DFT results

| crystal | space group | system | theory | median heat-carrier MFP [nm] | median group velocity of heat-carrying phonons [km s⁻¹] | median phonon lifetime (heat-carrying modes) [ps] |
|---|---|---|---|---|---|---|
| monoclinic sodium nickel oxide | - | temp. 600 K | r²SCAN+U | 7.1 | 3.7 | 1.8 |
| SrPtTeO6 | P312 | at 600 K | DFT-r2SCAN | 17 | 2.6 | 6.9 |
| ScNbNi2Sn2 | R3m | at 600 K | DFT-r2SCAN | 28 | 2.9 | 8.8 |
| trigonal Ba3Se2S | P-3m1 | temp. 600 K | r²SCAN+rVV10 | 15 | 1.8 | 8.1 |
| hexagonal Mn2Ba2Sb2O | P63/mmc | temp. 600 K | r²SCAN+rVV10 | 14 | 1.8 | 8.0 |
| Li4Ca3Si2N6 | C2/m | at 300 K | DFT-r2SCAN | 13 | 3.8 | 3.0 |
| tetragonal MnNiMg6O8 | P4/mmm | temp. 300 K | r²SCAN+U | 150 | 5.2 | 34 |
| monoclinic ordered SrSe0.2S0.8 | C2/m | temp. 600 K | r²SCAN+rVV10 | 23 | 2.5 | 8.8 |
| monoclinic VNbO4 | P2/c | temp. 300 K | r²SCAN+U | 32 | 3.6 | 7.6 |
| monoclinic HgCu2GeTe3S | Cm | temp. 300 K | r²SCAN+rVV10 | 64 | 1.6 | 31 |
| EuHCl | P4/nmm | at 600 K | DFT-r2SCAN | 6.9 | 1.9 | 3.6 |
| HfF4 | P42/m | at 300 K | DFT-r2SCAN | 25 | 3.2 | 6.9 |